- Mo3P (trimolybdenum phosphide) in Pm-3n, cubic: PET-MAD-S 1.6 (machine-learned potential) E_f -0.14 eV atom⁻¹
- In5NP2As2 in R3m: AM05 E_f -0.07 eV atom⁻¹
- Sc6IrRu3Tl2 in I4mm: PET-OMat-S (machine-learned potential) E_f -0.59 eV atom⁻¹
- CdSrBaF6 in Imm2, orthorhombic: PBEsol E_f -3.30 eV atom⁻¹
- Sn5Pb4Si in R3m: LDA E_f 0.16 eV atom⁻¹
- Ni5V in P-62m, hexagonal: PBEsol E_f -0.16 eV atom⁻¹
- Ge2C3 in R3m, rhombohedral: HSE06 E_f 0.73 eV atom⁻¹
- SnZrSe3Te in P3m1, trigonal: HSE06 (remark: doubtful: it includes the strain energy of another functional's geometry) E_f -0.87 eV atom⁻¹
- SnAg2SeSTe in Cc, monoclinic: optB88-vdW (remark: doubtful: it includes the strain energy of another functional's geometry) E_f -0.18 eV atom⁻¹
- ordered Mo0.5W0.5SeTe in P-6m2, hexagonal: HSE06 (remark: doubtful: it includes the strain energy of another functional's geometry) E_f -0.41 eV atom⁻¹
- Sr4SbBr5 in C2/m, monoclinic: r2SCAN E_f -2.23 eV atom⁻¹
- YNbO4 (yttrium niobate) in Cmmm, orthorhombic: r2SCAN E_f -3.35 eV atom⁻¹
- ZrSnS3Se in C2/m: PET-OMAD-S (machine-learned potential) E_f -0.90 eV atom⁻¹
- HgBa4 in I4/m, tetragonal: BEEF-vdW E_f -0.19 eV atom⁻¹
- BAl4As5 in I-4: AM05 E_f -0.26 eV atom⁻¹
- BaPbHf2O6 in Imm2: MS-B86bl E_f -2.86 eV atom⁻¹